{"compound": "isolated Au adatom on the bare TiN(100) surface", "system": "unreacted with the surface", "method": "r2SCAN+rVV10", "remark": "this method missed its lab check; the program warned about an electronic state", "−E_ads, relative to the free atom (positive for stable adsorption) [eV]": 2.83}
{"compound": "individual ruthenium atom adsorbed on Si(111) whose outermost atoms are each terminated by one hydrogen atom", "system": "including any reaction with the surface", "method": "PBEsol", "remark": "the same calculation in r2SCAN+rVV10 missed its lab check; it reacts with the surface, and a lower structure may well be missing", "−E_ads, relative to the free atom (positive for stable adsorption) [eV]": 5.72}